DFT results

Calculations on Na2La2PtO6 (C2) with r2SCAN yield a theoretical density of 6.88 g/cc, an energy relative to competing phases of 2 meV per atom and a crystal binding energy relative to isolated atoms of 5.38 eV atom⁻¹.

Calculations on Li3Fe3OF7 (Cc) with r2SCAN yield a magnetization M of 0.00 μB per atom.

With r2SCAN+rVV10, we obtain for BaSeF (Cmce) a modulus of rigidity of 20 GPa and a Young's modulus of 53 GPa.

With r2SCAN, we obtain for Sr4FeIrO8 (Cmmm) an enthalpy of formation of -2.37 eV atom⁻¹.